## C24H28N2O6 in P-1
r2SCAN+rVV10 shifted to the HSE06 gap results
RI (long-wavelength limit): 1.75
clamped-ion dielectric permittivity ε(∞): 3.05
refractive index at 589 nm: 1.79
double refraction at long wavelengths: 0.317
Δn(589 nm): 0.354
ν_d: 21